DFT results

| crystal | case | method | remark | result |
|---|---|---|---|---|
| single Ga atom on freestanding monolayer h-BN with one B vacancy | where the atom settles on the sheet | r²SCAN+rVV10 | this method missed its lab check | d$_{⊥}$ from the sheet mid-plane 0.68 Å |
| one Hf atom on free-standing monolayer h-BN with a single B vacancy whose 3 rim atoms are replaced by O | where it lands | r²SCAN+rVV10 | this method missed its lab check | d$_{⊥}$ from the sheet mid-plane 1.25 Å |
| one Au atom on free-standing monolayer 1T-HfS2 with two S vacancies, one in each face and as close as they can be | where it lands | r²SCAN+rVV10 | this method missed its lab check | d$_{⊥}$ from the sheet mid-plane 1.57 Å |
| single Cr adatom on a free-standing pristine 1H-WS$_{2}$ monolayer | transition-state structure for through-plane migration across the sheet | r²SCAN+rVV10 | - | d$_{⊥}$ from the sheet mid-plane 0.61 Å; Bader effective charge of Cr, positive for electron loss 0.84 e; Hirshfeld-partitioned spin magnetization on Cr 0.36 Bohr magnetons; M$_{tot}$ 0 Bohr magnetons; shortest Cr-S distance 2.18 Å; shortest Cr-W distance 2.20 Å |
| single Pd atom on free-standing monolayer 1H-MoSe$_{2}$ with a V_MoSe6 vacancy complex (one Mo and its six Se neighbours missing) | transition-state structure for through-plane migration across the sheet | r²SCAN+rVV10 | - | d$_{⊥}$ from the sheet mid-plane 0.09 Å; Bader effective charge of Pd, positive for electron loss -0.45 e; Hirshfeld-partitioned spin magnetization on Pd 0.12 Bohr magnetons; M$_{tot}$ 0 Bohr magnetons; shortest Pd-Mo distance 2.59 Å; distortion energy of the sheet 1.01 eV |
| one titanium atom on an unsupported, defect-free monolayer of 1T-TiS$_{2}$ | where the atom settles on the sheet | r²SCAN+rVV10 | this method missed its lab check | d$_{⊥}$ from the sheet mid-plane 2.33 Å |
| one Ir atom on unsupported monolayer h-BN with a di-vacancy defect | where the atom settles on the sheet | r²SCAN+rVV10 | this method missed its lab check | d$_{⊥}$ from the sheet mid-plane 0.83 Å |
| Fe adatom on freestanding N-doped divacancy graphene with 4 N atoms substituted at the vacancy edge | where the atom settles on the sheet | r²SCAN+rVV10 | this method missed its lab check | d$_{⊥}$ from the sheet mid-plane 0.01 Å |
| one Cr atom on free-standing pristine monolayer GaS | at the transition state for passing through | r²SCAN+rVV10 | - | d$_{⊥}$ from the sheet mid-plane 1.43 Å; Bader effective charge of Cr, positive for electron loss 0.84 e; Hirshfeld-partitioned spin magnetization on Cr 3.40 Bohr magnetons; M$_{tot}$ 4 Bohr magnetons; shortest Cr-Ga distance 2.26 Å; shortest Cr-S distance 2.36 Å |
| W adatom on free-standing graphene with a F-passivated six-atom pore (one ring missing), one F on each of the 6 rim atoms | transition-state structure for through-plane migration across the sheet | r²SCAN+rVV10 | the highest hop lies on one face, not in the crossing | d$_{⊥}$ from the sheet mid-plane 1.90 Å; Bader effective charge of W, positive for electron loss 0.97 e; Hirshfeld-partitioned spin magnetization on W 3.27 Bohr magnetons; M$_{tot}$ 4 Bohr magnetons; shortest W-C distance 2.03 Å; shortest W-F distance 2.11 Å |
| single K adatom on a free-standing pristine InSe monolayer | transition-state structure for through-plane migration across the sheet | r²SCAN+rVV10 | - | d$_{⊥}$ from the sheet mid-plane 0.69 Å; Bader effective charge of K, positive for electron loss 0.72 e; Hirshfeld-partitioned spin magnetization on K 0.03 Bohr magnetons; M$_{tot}$ 1 Bohr magnetons; shortest K-Se distance 3.00 Å; shortest K-In distance 3.01 Å |
| single Sc adatom on suspended graphene with a tetravacancy made by removing one C atom and its three neighbours, each of its 6 edge atoms terminated by one H | transition-state structure for through-plane migration across the sheet | r²SCAN+rVV10 | - | d$_{⊥}$ from the sheet mid-plane 0.01 Å; Bader effective charge of Sc, positive for electron loss 1.39 e; Hirshfeld-partitioned spin magnetization on Sc 0.78 Bohr magnetons; M$_{tot}$ 1 Bohr magnetons; shortest Sc-H distance 2.13 Å; shortest Sc-C distance 2.23 Å |
| Y (single atom) / pristine free-standing graphene | transition-state structure for through-plane migration across the sheet | r²SCAN+rVV10 | - | d$_{⊥}$ from the sheet mid-plane 0.14 Å; Bader effective charge of Y, positive for electron loss 1.91 e; Hirshfeld-partitioned spin magnetization on Y 0.01 Bohr magnetons; M$_{tot}$ 1 Bohr magnetons; shortest Y-C distance 2.14 Å; distortion energy of the sheet 14.86 eV |
| isolated Fe atom on suspended single-layer h-BN containing a hexavacancy whose 6 edge atoms are each passivated by one H | transition-state structure for through-plane migration across the sheet | r²SCAN+rVV10 | a lower path may be missing | d$_{⊥}$ from the sheet mid-plane 0.17 Å; Bader effective charge of Fe, positive for electron loss 0.41 e; Hirshfeld-partitioned spin magnetization on Fe 2.18 Bohr magnetons; M$_{tot}$ 2 Bohr magnetons; shortest Fe-H distance 1.62 Å; shortest Fe-N distance 2.03 Å |
| Ru/h-BN (one Ru atom, pristine unsupported monolayer) | transition-state structure for through-plane migration across the sheet | r²SCAN+rVV10 | the top is a crossing of two electronic states | d$_{⊥}$ from the sheet mid-plane 0.24 Å; Bader effective charge of Ru, positive for electron loss 0.32 e; Hirshfeld-partitioned spin magnetization on Ru 1.42 Bohr magnetons; M$_{tot}$ 2 Bohr magnetons; shortest Ru-B distance 1.91 Å; shortest Ru-N distance 1.94 Å |
| one W atom on free-standing pristine monolayer 1H-MoTe2 | where it lands | r²SCAN+rVV10 | this method missed its lab check | d$_{⊥}$ from the sheet mid-plane 3.40 Å |
| one Ag atom on free-standing pristine monolayer 1H-WSe2 | at the transition state for passing through | r²SCAN+rVV10 | - | d$_{⊥}$ from the sheet mid-plane 0.00 Å; Bader effective charge of Ag, positive for electron loss 0.06 e; Hirshfeld-partitioned spin magnetization on Ag 0.03 Bohr magnetons; M$_{tot}$ 1 Bohr magnetons; shortest Ag-Se distance 2.50 Å; shortest Ag-W distance 2.52 Å |
| Ca/h-BN (one Ca atom, pristine unsupported monolayer) | where the atom settles on the sheet | r²SCAN+rVV10 | this method missed its lab check | d$_{⊥}$ from the sheet mid-plane 3.52 Å |
| isolated Pt atom on substrate-free 1H-MoSe$_{2}$ single layer with a through-thickness Se divacancy, one Se atom missing from each face at the same lateral site | where the atom settles on the sheet | r²SCAN+rVV10 | this method missed its lab check | d$_{⊥}$ from the sheet mid-plane 1.97 Å |
| single Sb adatom on a free-standing pristine 1H-MoTe$_{2}$ monolayer | transition-state structure for through-plane migration across the sheet | r²SCAN+rVV10 | - | d$_{⊥}$ from the sheet mid-plane 1.24 Å; Bader effective charge of Sb, positive for electron loss 0.18 e; Hirshfeld-partitioned spin magnetization on Sb 0.14 Bohr magnetons; M$_{tot}$ 1 Bohr magnetons; shortest Sb-Mo distance 2.56 Å; shortest Sb-Te distance 2.66 Å |
| one Li atom on free-standing pristine graphene | at the transition state for passing through | r²SCAN+rVV10 | - | d$_{⊥}$ from the sheet mid-plane 0.00 Å; Bader effective charge of Li, positive for electron loss 0.78 e; shortest Li-C distance 1.53 Å; distortion energy of the sheet 1.84 eV |
| one Ru atom on free-standing pristine monolayer 1H-MoS$_{2}$, at 2% biaxial tension | where the atom settles on the sheet | r²SCAN+rVV10 | this method missed its lab check | d$_{⊥}$ from the sheet mid-plane 2.66 Å |
| one Sn atom on free-standing monolayer 1H-WS2 with two S vacancies, one in each face and as close as they can be | where it lands | r²SCAN+rVV10 | this method missed its lab check | d$_{⊥}$ from the sheet mid-plane 2.44 Å |
| one Zr adatom on free-standing graphene containing a V3 triple vacancy | transition-state structure for through-plane migration across the sheet | r²SCAN+rVV10 | - | d$_{⊥}$ from the sheet mid-plane 0.00 Å; Bader effective charge of Zr, positive for electron loss 2.09 e; Hirshfeld-partitioned spin magnetization on Zr 0.00 Bohr magnetons; M$_{tot}$ 0 Bohr magnetons; shortest Zr-C distance 2.09 Å; distortion energy of the sheet 2.55 eV |
| one aluminum atom on an unsupported 1T-HfSe$_{2}$ monolayer with two selenium vacancies, one on each side, at the closest possible distance | transition-state structure for through-plane migration across the sheet | r²SCAN+rVV10 | - | d$_{⊥}$ from the sheet mid-plane 0.04 Å; Bader effective charge of Al, positive for electron loss 0.40 e; shortest Al-Hf distance 2.65 Å; distortion energy of the sheet 0.50 eV |
| one Ag atom on suspended graphene with a V2 defect whose 4 dangling-bond atoms are exchanged alternately for N and O | transition-state structure for through-plane migration across the sheet | r²SCAN+rVV10 | - | d$_{⊥}$ from the sheet mid-plane 0.00 Å; Bader effective charge of Ag, positive for electron loss 0.63 e; Hirshfeld-partitioned spin magnetization on Ag 0.00 Bohr magnetons; M$_{tot}$ 0 Bohr magnetons; shortest Ag-N distance 2.00 Å; shortest Ag-O distance 2.25 Å |
| one Ir atom on free-standing pristine monolayer 1H-MoSe2 | at its deepest site | r²SCAN+rVV10 | - | d$_{⊥}$ from the sheet mid-plane 1.34 Å; Bader effective charge of Ir, positive for electron loss -0.33 e; Hirshfeld-partitioned spin magnetization on Ir 0.24 Bohr magnetons; M$_{tot}$ 1 Bohr magnetons; shortest Ir-Mo distance 2.22 Å; shortest Ir-Se distance 2.35 Å |
| one Pd atom on free-standing pristine monolayer 1H-WSe$_{2}$, at 4% biaxial tension | where the atom settles on the sheet | r²SCAN+rVV10 | this method missed its lab check | d$_{⊥}$ from the sheet mid-plane 2.80 Å |
| one Na atom on free-standing monolayer 1H-WSe2 with a vacancy of one W and all its six Se neighbours | where it lands | r²SCAN+rVV10 | this method missed its lab check | d$_{⊥}$ from the sheet mid-plane 1.53 Å |
| one Ni atom on free-standing monolayer 1H-NbS2 with two S vacancies, one in each face and as close as they can be | at the transition state for passing through | rev-vdW-DF2 | - | d$_{⊥}$ from the sheet mid-plane 0.00 Å; Bader effective charge of Ni, positive for electron loss -0.61 e; Hirshfeld-partitioned spin magnetization on Ni 0.00 Bohr magnetons; M$_{tot}$ 0 Bohr magnetons; shortest Ni-Nb distance 2.31 Å; distortion energy of the sheet 0.57 eV |
| one Si atom on free-standing graphene with a six-atom hole (one ring) whose 6 rim atoms are replaced by N | where it lands | r²SCAN+rVV10 | - | absolute height relative to the sheet midplane 0.00 Å; Bader net charge Q_Si 1.35 e; magnetic moment in the PAW sphere of Si 0.00 μB; smallest separation between the guest silicon and any nitrogen atom of the host sheet 1.90 Å; largest atomic shift in the 2D host lattice 0.10 Å; net spin magnetisation 0.00 Bohr magnetons |
| single Nb adatom on suspended graphene with a tetravacancy made by removing one C atom and its three neighbours, each of its 6 edge atoms terminated by one H | transition-state structure for through-plane migration across the sheet | r²SCAN+rVV10 | - | d$_{⊥}$ from the sheet mid-plane 0.28 Å; Bader effective charge of Nb, positive for electron loss 1.14 e; Hirshfeld-partitioned spin magnetization on Nb 2.55 Bohr magnetons; M$_{tot}$ 3 Bohr magnetons; shortest Nb-H distance 2.14 Å; shortest Nb-C distance 2.27 Å |